Simulation summary

With optB88-vdW//rev-vdW-DF2, we obtain for the reaction Ir(C2H4)2(acac)* → Ir(C2H4)(acac)* + C2H4* on Ir(211) precovered with 7.7 O per nm² (1.82 nm² cell, acac: acetylacetonate) (remark: the same calculation in rev-vdW-DF2 missed its lab check on clean surfaces' barriers; DFT didn't follow the whole path; the clean surface's value is doubtful; it binds differently on the clean surface) an ETS(covered) − ETS(clean), both relative to the gas phase of 1.44 eV.
With r²SCAN+rVV10//rev-vdW-DF2, we obtain for H abstraction from CH3CH2OH* forming CH3CHOH* and H* on Ru(0001) functionalized with 2.5 acac per nm² (1.59 nm² cell, acac: acetylacetonate) (remark: the same calculation in rev-vdW-DF2 missed its lab check on clean surfaces' barriers; the clean surface's cell may differ in width) an ETS(covered) − ETS(clean), both relative to the gas phase of 0.18 eV.
With rev-vdW-DF2, we obtain for the reaction CH3CH(CH3)OH* → CH3CH(CH3)O* + H* on Rh(111) precovered with 3.0 CH2CHCH2 per nm² (1.01 nm² cell) (remark: this method missed its lab check on clean surfaces' barriers; it binds differently on the clean surface) an ETS(covered) − ETS(clean), both relative to the gas phase of 0.07 eV.
Calculations on the reaction MoH2Cp2* + H* → MoHCp2* + H2* on Mo(110) precovered with 4.6 H per nm² (slab area 1.75 × 10⁻¹⁴ cm² per cell) with r²SCAN+rVV10//rev-vdW-DF2 (remark: the same calculation in rev-vdW-DF2 missed its lab check on clean surfaces' barriers; the clean surface was searched harder than the layer; only an estimate, as no saddle converged; the clean surface's cell may differ in width; the clean surface's value is doubtful) yield an ETS(covered) − ETS(clean), both relative to the gas phase of -0.53 eV.
With rev-vdW-DF2, we obtain for the reaction SiH4* → SiH3* + H* on Ni/Si-terminated NiSi(111) precovered with 1.9 dmap per nm² (1.54 nm² cell, dmap: 1-dimethylamino-2-propoxide) (remark: this method missed its lab check on clean surfaces' barriers; the layer has a lower arrangement that the search missed; it binds differently on the clean surface; the clean surface's cell may differ in width; the clean surface's value is doubtful) an ETS(covered) − ETS(clean), both relative to the gas phase of 0.06 eV.
With RPBE//rev-vdW-DF2, we obtain for the reaction AlH3(N(CH3)3)* → AlH3* + N(CH3)3* on Al/Ni-terminated NiAl(110) precovered with 3.0 (EtCp) per nm² (slab area 1.64 × 10⁻¹⁴ cm² per cell) (remark: the layer rearranges into a higher form than its reference, and a lower one may exist; only an estimate, as no saddle converged; the clean surface's cell may differ in width; the clean surface's value is doubtful) an ETS(covered) − ETS(clean), both relative to the gas phase of 1.31 eV.
Calculations on the reaction SiH3N(CH3)2* → SiH2N(CH3)2* + H* on Si-terminated C54-TiSi2(111) precovered with 3.9 (Cp) per nm² (slab area 1.82 × 10⁻¹⁴ cm² per cell) with optB88-vdW//rev-vdW-DF2 (remark: the same calculation in rev-vdW-DF2 missed its lab check on clean surfaces' barriers; the layer has a lower arrangement that the search missed; getting through the layer probably has a higher barrier; it binds differently on the clean surface; the clean surface's cell may differ in width) yield an ETS(covered) − ETS(clean), both relative to the gas phase of 1.13 eV.
Calculations on the dissociation of CoH(PF3)4* into CoH(PF3)3* and PF3* on the Co/Si-terminated CoSi(100) surface precovered with 15.4 Si atoms per nm² (slab area 1.56 × 10⁻¹⁴ cm² per cell) with optB88-vdW//rev-vdW-DF2 (remark: the same calculation in rev-vdW-DF2 missed its lab check on clean surfaces' barriers; the layer is metastable; a lower path, on which other bonds change too, may exist; it binds differently on the clean surface; the clean surface's cell may differ in width; the clean surface's value is doubtful) yield an ETS(covered) − ETS(clean), both relative to the gas phase of 1.01 eV.
Calculations on the reaction Mo((CH3)3CN)2(N(CH3)2)2* → Mo((CH3)3CN)2(CH3NCH2)(N(CH3)2)* + H* on Si-terminated tetragonal MoSi2(112) precovered with 19.4 Mo per nm² (slab area 1.65 × 10⁻¹⁴ cm² per cell) with optB88-vdW//rev-vdW-DF2 (remark: the same calculation in rev-vdW-DF2 missed its lab check on clean surfaces' barriers; the clean surface was searched harder than the layer; only an estimate, as no saddle converged) yield an ETS(covered) − ETS(clean), both relative to the gas phase of -3.83 eV.
With rev-vdW-DF2, we obtain for the reaction SiH2Cl2* → SiH2Cl* + Cl* on Si-terminated NiSi2(111) precovered with 15.6 Ni per nm² (1.15 nm² cell) (remark: this method missed its lab check on clean surfaces' barriers; it binds differently on the clean surface) an ETS(covered) − ETS(clean), both relative to the gas phase of -1.83 eV.
With optB88-vdW//rev-vdW-DF2, we obtain for the reaction Ru(Me-amd)2(CO)2* → Ru(CH3NC(CH3)NCH2)(Me-amd)(CO)2* + H* on Al-terminated RuAl(100) precovered with 22.3 Ru per nm² (1.61 nm² cell, Me-amd: N,N'-dimethylacetamidinate) (remark: the same calculation in rev-vdW-DF2 missed its lab check on clean surfaces' barriers; the search may have missed a lower arrangement of the layer; it binds differently on the clean surface) an ETS(covered) − ETS(clean), both relative to the gas phase of -5.28 eV.
With RPBE//rev-vdW-DF2, we obtain for the reaction Ta(CH3)3Cl2* → Ta(CH3)2Cl2* + CH3* on Al-terminated Al3Ta(110) precovered with 17.2 Al per nm² (1.4 nm² cell) (remark: it binds differently on the clean surface; DFT didn't follow the whole path; the clean surface's value is doubtful) an ETS(covered) − ETS(clean), both relative to the gas phase of 0.37 eV.